Crystal & Space group & Case & Theory & Remark & Result \\
\hline
Si & - & complex of a Se substitutional and F in an interstitial position, total magnetization (μB): 0 for q = +1, 1 for q = 0 & DD-r2SCAN & it has rearranged away from the named sites; such values missed their lab check & vertical emission energy for recombination of a conduction band electron with the defect in charge state +1 0.11 eV; vertical optical ionization energy, electron to the conduction band, initial charge state 0 0.15 eV; photon energy of vertical emission on hole capture at charge 0, if radiative 0.99 eV; vertical optical ionization energy, hole to the valence band, initial charge state +1 1.04 eV \\
anatase TiO2 & I41/amd & Fe on Ti's site, net spin 4 μB at charge 0 and 5 μB at charge -1 & r2SCAN & the host also self-traps holes; such energies were too low in their lab check & photon energy of vertical emission on hole capture at charge -1, if radiative 0.06 eV; vertical optical ionization energy, hole to the valence band, initial charge state 0 2.10 eV \\
β-Si3N4 & P63/m & C on Si's site next to a vacancy of N, on the N site with 3 Si neighbours at a mean 1.73 Å, net spin 0 μB at charge +1 and 1 μB at charge 0 & DD-r2SCAN & such values missed their lab check & vertical emission energy for recombination of a conduction band electron with the defect in charge state +1 2.47 eV; vertical optical ionization energy, electron to the conduction band, initial charge state 0 4.67 eV; photon energy of vertical emission on hole capture at charge 0, if radiative 2.28 eV; vertical optical ionization energy, hole to the valence band, initial charge state +1 4.48 eV \\
MgO & - & Mg vacancy, total magnetization (μB): 4 for q = +2, 3 for q = +1 & HSE06 & the spin is unsure; such energies were too low in their lab check & vertical emission energy for recombination of a conduction band electron with the defect in charge state +2 5.58 eV; vertical optical ionization energy, hole to the valence band, initial charge state +2 0.96 eV \\
monoclinic Ga$_2$O$_3$ & - & complex of O-site S and a Ga vacancy, Ga site with 4 O neighbours at a mean 1.84 Å and O site with 3 Ga neighbours at a mean 1.87 Å, magnetic moment 1 μ_B at q = 0 and 0 μ_B at q = -1 & DD-r2SCAN & the same atoms are lower as another defect; the host also self-traps holes; such values missed their lab check & photon energy of vertical emission on hole capture at charge -1, if radiative 2.38 eV; vertical optical ionization energy, hole to the valence band, initial charge state 0 5.06 eV \\
zinc-blende Si$_{0.5}$Ge$_{0.5}$ & - & complex of Ge-site P and a Ge vacancy, atomically ordered alloy, net magnetization 0 μB/cell (q = +1), 1 μB/cell (q = 0), metastable structure at q = 0 & HSE06 & the same atoms are lower as another defect; such energies were too low in their lab check & vertical emission energy for recombination of a conduction band electron with the defect in charge state +1 0.76 eV; vertical optical ionization energy, electron to the conduction band, initial charge state 0 1.08 eV; vertical optical ionization energy, hole to the valence band, initial charge state +1 0.33 eV \\
CdTe & - & Cd-site Pd, total magnetization (μB): 3 for q = +1, 2 for q = 0 & HSE06 & such energies were too low in their lab check & vertical emission energy for recombination of a conduction band electron with the defect in charge state +1 1.15 eV; vertical optical ionization energy, hole to the valence band, initial charge state +1 0.36 eV \\
diamond (C) & - & O substitutional, total magnetization (μB): 0 for q = 0, 1 for q = -1 & HISS & the spin is unsure; may be a broken-symmetry spin state; such values missed their lab check & vertical emission energy for recombination of a conduction band electron with the defect in charge state 0 1.09 eV; vertical optical ionization energy, electron to the conduction band, initial charge state -1 1.61 eV; photon energy of vertical emission on hole capture at charge -1, if radiative 4.41 eV; vertical optical ionization energy, hole to the valence band, initial charge state 0 4.93 eV \\